Computed values

r²SCAN+rVV10 run on IrAl(110)/Pca2_1-HfO2(001)/IrAl(110) heterostructure under short-circuit boundary conditions, 8 cation planes thick, CsCl-type IrAl strained to fit the film, abrupt single-domain model, polarization counted from cubic fluorite, polarized from bottom to top, with one O moved from the film's outermost layer into the electrode at the bottom interface, one per 79 Å², neutral cell (remark: not checked against measurements) finished: number of electrons that the defect gives the bottom electrode's own atoms (Bader) = -0.57, number of electrons that the defect gives the top electrode's own atoms (Bader) = 0.10, Bader charge of the moved O = -1.52 e, depth of the moved O past the electrode's first metal plane = 2.48 Å